Calculated properties

LiF⁺ + LiF + 2e⁻ product channel of electron collisions with (LiF)2 in the gas phase by PBE0-D3(BJ)//ωB97X-D3(BJ) (remark: not checked against measurements) => thermochemical threshold at 0 K 13.48 eV
loss of I⁻ from WI3 on gas-phase electron attachment to leave neutral WI2 by B2GP-PLYP-D3(BJ)//ωB97X-D3(BJ) (remark: not checked against measurements) => thermochemical threshold at 0 K 0.39 eV